DFT results

compound & symmetry & case & method & calculated band-gap energy [eV] \\
\hline
CsK$_{2}$OsO$_{4}$ & I-4m2, no. 119 & (100) surface plane, slab thickness = 6.4 Å & DFT-PBEsol & 0.00 \\
YScAs & P4/nmm, no. 129 & (100) surface plane, slab thickness = 10.2 Å & MS-PBEl & 0.00 \\